Computed values

## Hf<sub>2</sub>TaTiSi<sub>4</sub> in Pm, no. 6
SevenNet-0 (machine-learned potential) results
bulk modulus: 157 GPa

## TaMnB4 in R3m
r2SCAN meta-GGA results
net moment: 0.34 μB per atom